Calculated properties

Formula & Symmetry & Case & Functional & Remark & Result \\
\hline
Si(100)-(2×1), with one OH and one H on each dimer, and every OH on the same side of the row & - & N atom (in a molecule with no bond to the surface; bonded to 3 C; one of 2 alike) of intact adsorbed 1,3-dimethylimidazol-2-ylidene, coverage 0.85 per nm² & r2SCAN on r2SCAN+rVV10 geometries & the surface is metastable, as it has a lower form; at best metastable, as a reacted form is lower & ground-state Bader charge of N -1.35 e \\
wurtzite GaN & P63mc & B on Ga's site next to Cd on Ga's site, charge -1, atom: N with 1 B at 1.57 Å, 2 Ga at 1.95 to 1.96 Å and 1 Cd at 2.21 Å, 1.6 Å from the defect & DFT (r2SCAN) & - & ground-state Bader charge of N -1.75 e; change in N Bader charge relative to the perfect crystal -0.14 e \\
hydroxylated α-cristobalite SiO2(101) (single silanols, 4.9 OH/nm²) & - & N atom (in C8H17FeN2; bonded to 2 C and Fe; accepting an H bond from O; one of 2 alike) of the adsorbed product of the step O-H* + Fe(iPr-amd)2 → O-Fe(iPr-amd)* + HiPr-amd (iPr-amd = N,N'-diisopropylacetamidinato), surface concentration Γ = 0.61 nm⁻² & r2SCAN on r2SCAN+rVV10 geometries & the product may have lower forms & ground-state Bader charge of N -1.37 e; initial-state ΔBE(N 1s) range across like atoms (max − min) 0.14 eV \\
hydrogen-passivated Ge(100)-2×1 surface with a single H on every dimer atom & - & N atom (in C8H24N4Ta; bonded to 2 C and Ta; N-C 1.45 Å, N-Ta 1.95 Å) of the adsorbed product of the step Ge-H* + Ta(NMe2)5 → Ge-Ta(NMe2)4* + HNMe2, surface concentration Γ = 0.78 nm⁻² & r2SCAN on r2SCAN+rVV10 geometries & the product may have lower forms & ground-state Bader charge of N -1.25 e \\
clean NiSi(010) (Pnma setting, b the shortest axis) & - & N atom (bonded to 2 C and Ta, and to Si of the surface) of intact adsorbed Ta(NMe2)5, surface concentration Γ = 0.44 nm⁻² & r2SCAN on r2SCAN+rVV10 geometries & the thin slab distorts; the surface is metastable, as it has a lower form; at best metastable, as a reacted form is lower & ground-state Bader charge of N -1.42 e; N Bader charge (core-hole state, incl. hole charge) -1.28 e; increase in the adsorbate's Bader electron population with the core hole (an overestimate of the charge transfer) 0.49 \\
hydroxylated cubic bixbyite In2O3(111) (3.4 bridging OH/nm²) & - & N atom (in C6H18N3Ti; bonded to 2 C and Ti, and to In of the surface; one of 2 alike) of the adsorbed product of the step O-H* + Ti(NMe2)4 → O-Ti(NMe2)3* + HNMe2, surface concentration Γ = 0.56 nm⁻² & r2SCAN on r2SCAN+rVV10 geometries & the product may have lower forms & ground-state Bader charge of N -1.26 e; N Bader charge (core-hole state, incl. hole charge) -1.20 e; increase in the adsorbate's Bader electron population with the core hole (an overestimate of the charge transfer) 0.26; initial-state ΔBE(N 1s) range across like atoms (max − min) 0.24 eV \\
Al1 N1 & - & B on the Al site adjacent to Hf on the Al site, charge +1, atom: N with 1 B at 1.69 Å, 2 Al at 1.94 to 1.95 Å and 1 Hf at 2.05 Å, 1.7 Å from the defect & DFT (r2SCAN) & - & ground-state Bader charge of N -2.12 e; change in N Bader charge relative to the perfect crystal 0.28 e \\
B2 Hf1 & P6/mmm, hexagonal & interstitial N diffusion, rate-limiting transition state for 3D diffusion, N with 2 B and 3 Hf neighbors & DFT (r2SCAN) & - & Bader charge on N -1.85 e; V_Bader(N) 8.5 Å3 \\